Computed values

Calculations on NaLiHfF$_6$ (space group P312) with r²SCAN yield a formation energy of -3.67 eV/atom. With N12, we obtain for SrCaSc2Sb2O2 (space group Pmm2) a volume of 23.6 Å³/atom. Calculations on ScAl$_2$N$_3$ (space group I-4m2) (+1% [001] uniaxial strain) with r²SCAN yield a lattice constant a of 3.190 Å, a lattice constant c of 13.83 Å, a density of 3.325 g/cm³, a mean distance to the nearest neighbour of 1.944 Å, a shortest distance from Al to its first shell of neighbours of 1.916 Å and a longest distance from Al to its first shell of neighbours of 1.918 Å. With PET-OMAD-S+D3(BJ) (machine-learned potential), we obtain for Sr$_2$SI$_2$ (space group P-3m1) an elastic constant C44 of 10.80 GPa and a Poisson's ratio (Hill average) of 0.273. With PET-OMAD-S (machine-learned potential), we obtain for In2Si2O7 (space group C2/m) a bulk modulus of 158 GPa. With WC, we obtain for K$_2$HgSiS$_4$ (space group I-42m) a formation energy of -0.79 eV/atom. With r2SCAN+rVV10, we obtain for Hf$_2$CoZnGe$_2$ (space group P3m1) a volume of 15.8 Å³/atom. With r2SCAN+D3(BJ)-ATM, we obtain for HfSnO4 (space group Cmmm) a static dielectric constant of 16.3. With r²SCAN, we obtain for K4H4TeSSe2 (space group Cm) a volume of 26.6 Å³/atom. Calculations on BeHg$_6$Se$_5$Te$_2$ (space group R3m) with SevenNet-l3i5 (machine-learned potential) yield a lowest optical phonon at the zone centre (negative if imaginary) of 12.97 cm⁻¹. With rVV10, we obtain for In$_2$Ga$_2$AsP$_2$Sb (space group P2) (remark: doubtful: it includes the strain energy of another functional's geometry) a formation energy of -0.17 eV/atom. With r²SCAN, we obtain for CaBi2O4 (space group C2/m) a lowest optical phonon at the zone centre (negative if imaginary) of 62.40 cm⁻¹, a mean electronic relative permittivity of 4.580 and a long-wavelength refractive index (mean over directions) of 2.140. Calculations on IGZO (space group R3m) (at 5 GPa) with PET-OMAD-S (machine-learned potential) yield a volume of 11.4 Å³/atom. Calculations on YSc$_2$InN$_4$ (space group Pmm2) with GGA-PBEsol yield a transverse speed of sound in a polycrystal of 4.591 km/s and an elastic Debye temperature of 655.9 K. Calculations on CdZn$_3$S$_4$ (space group P-4m2) with r²SCAN yield a static dielectric constant of 8.8. Calculations on Ba$_2$ZnTeO$_6$ (space group Fm-3m) with SevenNet-0 (machine-learned potential) yield a formation energy of -2.01 eV/atom. With r2SCAN+SOC, we obtain for Ag$_2$CdSnS$_2$Se$_2$ (space group Fmm2) a theoretical smallest direct gap of 0.321 eV. Calculations on In3NbS4 (space group I-43m) with AM05 (remark: doubtful: it includes the strain energy of another functional's geometry) yield a formation energy of -0.46 eV/atom. Calculations on GaAlNP (space group R3m) (biaxial ε$_∥$ = -0.5%, (0001) plane) with r²SCAN yield a volume of 15.4 Å³/atom. With HSE06, we obtain for CuAgCdSiS$_2$Te$_2$ (space group C2) a volume of 25.2 Å³/atom. Calculations on MoTeS$_4$ (space group P2/m) (biaxial ε$_∥$ = +3%, (100) plane) with rVV10 (remark: doubtful: it relaxed to a cell whose proportions differ from the given one's by over 8%; without LO-TO splitting) yield a highest zone-center phonon of 290 cm-1. With GGA-PBEsol, we obtain for K$_2$SrSnTe$_4$ (space group I-42m) (+1.5% strain along the [100] axis, no transverse cell relaxation) a lowest optical phonon at the zone centre (negative if imaginary) of 46.77 cm⁻¹. With r2SCAN+D4, we obtain for sulphur dioxide (space group P2$_1$2$_1$2$_1$) (shear strain of +3% between the [001] and [010] directions) an energy relative to the unstrained cell of 0.431 meV/atom and a shear stress of 0.268 GPa. Calculations on Z-phase TaCrN (space group P4/nmm) (biaxial ε$_∥$ = +0.75%, (001) plane) with AM05 yield a theoretical band gap of 0.00 eV.